Simulation summary

| formula | space group | system | method | remark | result |
|---|---|---|---|---|---|
| Ge(001)-2x1:Cl | - | reaction SiH4(g) + Cl* → SiH3* + HCl(g) (exchange with a surface group; the two bonds swap partners) at a surface Sn atom next to Ge, 2.56 nm² supercell | RPBE//r²SCAN+rVV10 | not checked against measurements | barrier height referenced to the adsorbed state 1.87 eV; apparent barrier referenced to separated reactants 2.19 eV; backward barrier from the adsorbed products 1.30 eV; overall energy barrier including desorption (largest rise from any state to a later one) 2.19 eV |
| surface-fluorinated monoclinic HfO2(001) bearing 7.6 bridging fluorine atoms per square nanometer | - | Cl atom (in Cl3Si; bonded to Si, and to Hf of the surface) of reacted SiCl4 (split into Cl3Si (on Hf and O) and Cl (on Hf)), θ = 0.95 nm⁻² | HSE06 ΔSCF on r²SCAN+rVV10 geometries | not checked against measurements; one of several forms of this termination; the surface is metastable, as it has a lower form; other products may be lower | ΔBE(Cl 2p3/2) vs. Cl bonded to Si in SiCl4(g) -0.86 eV |
| wurtzite AlN | P63mc | Ca on Al's site next to a vacancy of N, charge -1, spin 1/2, about C1 symmetry | HSE06 | - | summed spin population Σρ(Al) 0.61 electrons; summed spin population Σρ(Ca) 0.14 electrons; summed spin population Σρ(N) 0.25 electrons |
| amorphous SiO2 with 4.1 OH per nm² | - | band of the C-C stretch of CH3 bonded to C (mixed with the N-C stretch of CH2 bonded to C and N; the lower in wavenumber of 2 such; 2 modes per cell) at the reacting site after the step O-H* + O-Hf(NEtMe)3* → (O)2Hf(NEtMe)2* + HNEtMe (earlier: Hf(NEtMe)4 binds at O-H and loses NEtMe as HNEtMe), 1.5 nm² cell | PBEsol | one small patch, and a learned potential made the glass; the product may have lower forms | mean bond length ⟨r⟩ of the stretching bonds 1.522 Å |
| bixbyite diindium trioxide | - | vacancy–N complex (Va_In–N_O), In site surrounded by 6 O atoms averaging 2.19 Å away, m_tot(q = +2) = 0 μB, m_tot(q = +1) = 1 μB | HISS | it has rearranged away from the named sites; one charge is never the lowest (negative U) | configuration-coordinate difference ΔQ between the q = +2 and q = +1 equilibrium geometries 3.07 amu^½ Å; largest single-atom relaxation between charge states +2 and +1 0.28 Å |
| the aqueous cleavage of the Si-O bond of Si(OH)3-OH by water (helped by NH3) | - | 3 further explicit waters, etchant at 1 mol/L, associative path | LC-ωPBE-D3(BJ)/SMD//B3LYP-D4 | this method missed its lab check; the change with temperature is unreliable | log10 of the Eyring rate constant per bond (s⁻¹) at 80 °C and 1 M etchant 1.7 |
| amorphous In-Ga-O with In:Ga = 3:1 | - | In atom (bonded to 6 O; to 7 O without the defect; 2.60 Å from the defect) at interstitial H (charge -1; as a hydroxyl; nearest metals In at 2.5 Å, In at 2.5 Å, In at 2.6 Å, In at 2.8 Å and In at 3.2 Å) | r²SCAN | such values missed their lab check, which had only other elements; a learned potential made the glass; metals trap two of the electrons, and in HSE06 such forms are almost never as stable as charge +1; includes a lasting rearrangement of the glass | ¹¹⁵In NQCC (C_Q) 150 MHz; EFG asymmetry parameter η 0.76 |
| amorphous indium gallium zinc oxide with an atomic ratio of In:Ga:Zn = 2:3:1 | - | Ga atom (bonded to 4 O; 3.76 Å from the defect) at interstitial H (charge -1; as H on metal; nearest metals In at 1.7 Å, Zn at 2.7 Å, Zn at 2.9 Å, Ga at 3.3 Å and Ga at 3.8 Å) | LAK on r²SCAN geometries | such values missed their lab check; a learned potential made the glass; usually not the lowest form at this charge; includes a lasting rearrangement of the glass | ⁷¹Ga C_Q 21.0 MHz |
| Ru | P63/mmc | Al-F pair (Al on Ru's site and F off-centre on a vacant Ru site), 96-site supercell, 3.19 Å apart, on lattice sites 2.65 Å apart, sharing no host neighbours, F beside 3 Ru | r²SCAN | - | nearest F–Ru separation 2.16 Å; displacement of F from the ideal lattice site 0.70 Å |
| tetragonal SrTiO3(001) with a TiO2 top layer, originally bare, after O-to-Cl substitution of 5.0 O per nm² at 2 Cl per replaced O | - | reaction O(surface) + 2 HCl(g) → 2 Cl(surface) + H2O(g), 1.21 nm² supercell | HSE06//r²SCAN+rVV10 | not checked against measurements; a rebuilt layer, which a real surface needn't reach | coverage-averaged reaction energy, 0 → this coverage -1.42 eV; mean energy change of the reaction on going from 2.5 nm⁻² to this coverage -1.13 eV |
| Ge4Se3S | P-1 | Bi on Se's site, an ordered alloy, on the 2i site with 3 Ge neighbours at a mean 2.57 Å | HSE06 | - | distance between Bi and its nearest neighbor Ge in the +1 charge state 2.78 Å; bismuth displacement from the lattice site in the +1 charge state 0.28 Å; distance between Bi and its nearest neighbor Ge in the 0 charge state 2.76 Å; bismuth displacement from the lattice site in the 0 charge state 0.10 Å; distance between Bi and its nearest neighbor Ge in the -1 charge state 2.76 Å; bismuth displacement from the lattice site in the -1 charge state 0.16 Å |
| a-Si3N4 (4.3 F nm⁻², 4.3 NH nm⁻²) | - | etch step (*N)2(*NH)SiF + H2O(g) → (*N)(*NH)SiF(OH) + *NH (H2O breaking the Si-N back bond (to *N)), at the Si atom initially bonded to one F (1.59 Å) and three N (1.69, 1.80, 1.84 Å), 1.84 Å bond cleaved, 1.16 nm² surface cell | r²SCAN+rVV10 | one patch of a glass that a learned potential made; one site of one small amorphous model; the surface is metastable, as it has a lower form | Hirshfeld (stockholder) charge of the reacting silicon atom in the activated complex 0.55 e; Hirshfeld (stockholder) charge of the reacting oxygen atom in the activated complex -0.12 e; Hirshfeld (stockholder) charge of the reacting hydrogen atom in the activated complex 0.15 e |
| OH/Rh(211) (methylcyclopentadienyl precoverage 1.7 nm⁻²) | - | supercell area of 1.78 nm² | r²SCAN+rVV10//rev-vdW-DF2 | the same calculation in rev-vdW-DF2 missed its lab check on clean surfaces; the layer has a lower arrangement that the search missed; the slab's lower magnetic state isn't used; the clean surface's cell may differ in width | change in adsorption energy relative to the clean surface (positive = weaker binding) -0.04 eV |
| pristine Mo(110) | - | ordered monolayer of the phosphonic acid C6H2F5O3P (R-PO(OH)2 → RPO3H* + ½ H2, R = pentafluorophenyl), coverage 4.09 molecules nm⁻², 2 per surface cell | rev-vdW-DF2 | this kind of calculation missed its lab check | molecular layer thickness, taken as the vertical distance from the uncoated surface's top atom to the layer's top atom, H not counted 8.7 Å |
| added fluorine atom in amorphous Ti42Si8N50 | - | averaged over cells, tunneling neglected | r²SCAN + harmonic transition-state theory | not checked against measurements; a most stable site has a host atom moved to another place, and a lower one may have been missed; mostly host atoms move at a saddle, so the prefactor is poor; for H in metallic glasses such barriers are mostly above the measured ones; a learned potential made the glass; may be off by several orders of magnitude | decimal logarithm of diffusivity D in m²·s⁻¹ at T = 25 °C -55.8; decimal logarithm of diffusivity D in m²·s⁻¹ at T = 100 °C -46.0; decimal logarithm of diffusivity D in m²·s⁻¹ at T = 400 °C -28.6 |
| CdSe (cadmium(II) selenide) | F-43m | under (111)[11-2] shear, all other stress components relaxed | r²SCAN | on a coarse k-mesh that may miss the band edges | E_g at the highest stress reached with r2SCAN 0.61 eV |
| GaN (gallium mononitride) | - | Ir at an interstitial site (Ir_i), charge +3, atom: Ir with 6 N at 2.17 to 2.22 Å and 6 Ga at 2.33 to 2.78 Å, part of the defect | PBEsol ΔSCF on r²SCAN geometries | such values missed their lab check, which had only other elements; the frozen core may make Ir's shifts too large | Ir 4f core-level shift with respect to the iridium interstitial in the +1 charge state 2.14 eV |
| reaction Zr(CH3CH(CH2)CH3)Br3* + H* → ZrBr3* + CH3CH(CH3)CH3* on Al-terminated D023-ZrAl3(110) | - | - | optB88-vdW//rev-vdW-DF2 | this method puts whole depositions too far uphill | energy change of the surface reaction, each species adsorbed on its own 0.10 eV |
| HfN (hafnium(III) nitride) | Fm-3m | unsupported nanowire of diameter 0.8 nm with its axis along [110], made, wire stoichiometry Hf7N7, 14 atoms in the 1D unit cell | r²SCAN | magnetic here, unlike the bulk, perhaps spuriously | average bond length change upon relaxation from the ideal cut -2.4 %; maximum transverse internuclear separation d_max in the wire 7.2 Å |
| rutile GeO2 (P42/mnm) with Zr on 2.08% of the Ge sites (7.5×10²⁰ cm⁻³) | - | periodic array of neutral dopants, at the undoped r2SCAN lattice, no spin-orbit coupling | r²SCAN | not checked against measurements | mean energy of the second-lowest Zr d level in the conduction band relative to the VBM 5.08 eV; second-lowest Zr d resonant band minimum in the conduction band relative to the VBM 4.93 eV; top of the second-lowest Zr d sub-band lying in the conduction band relative to the valence band maximum 5.14 eV; filling fraction of the second-lowest-lying Zr d state in the conduction band 0.0 %; share on Zr of the second-lowest Zr d level in the conduction band 49 % |
| m-ZrO2 (-111) slab in vacuum (P21/c, 6 cation layers) | - | with 2 H2O taken up on each face, doped with 1 Si for Zr per 44 Å² cell, dopants in the second cation layer | r²SCAN+rVV10 | not checked against measurements | energy of solution of silicon from α-cristobalite, releasing monoclinic ZrO2 1.565 eV per Si |
| gas-phase reaction Hf(MeCp)2(CH3)2 + cyclo[CH2SiH2CH2SiH2] → Hf(CH2SiH2CH2SiH2(cyclo[CHCHCHCHC(CH3)]))(MeCp)(CH3)2 | - | second reactant: a molecular model of a carbosilane ring of two Si; surface modeled: a low-k organosilicate | PW6B95-D3(BJ)//ωB97X-D3(BJ) | not checked against measurements | enthalpy of reaction at 298 K 74.6 kJ/mol |
| Si(100)-2×1 fully covered by Br-Si-Si-Br dimers | - | one impact of a neutral 5 eV F atom, incident at 0° to the surface normal, trajectory 0.93 Å from Br (height 2.1 Å above the top) and 0.70 Å from a top-level Si, 0 K slab, snapshot at peak projectile force | PBEsol on r²SCAN geometries | not checked against measurements; one trajectory, not a mean | potential energy V (zero for the slab at rest with the projectile far away) 1.61 eV |
| amorphous phase of LaAlO3 | - | reaction La-O + H2 → La-H + H-O of one molecule with one La-O bond, site: one bond selected for low TS energy, length: 2.4 Å, attacked La neighbours: 7 O, leaving O neighbours: 1 Al + 2 La, angles to the bond at O: 102°, 125° | PBE0-D3(BJ) on r²SCAN+rVV10 geometries | a learned potential made the glass | calculated electronic gap of the cell at k = 0 before the gas molecule enters 6.00 eV; calculated supercell band gap at Γ with the unreacted molecule nearby 6.05 eV; calculated zone-center band gap of the transition-state supercell 5.95 eV; calculated Γ-point band gap of the product supercell 5.68 eV |